DFT results

Crystal & Case & Theory & Zn–N distance (bond formed in the reaction) [Å] & Mayer bond index of the Zn-N bond that the reaction creates \\
\hline
product complex of the gas-phase ligand exchange Sb(N(CH3)2)3 + Zn(C2H5)2 → Sb(N(CH3)2)2(C2H5) + Zn(N(CH3)2)(C2H5) & spin singlet & ωB97X-D3(BJ) & 1.93 & 0.62 \\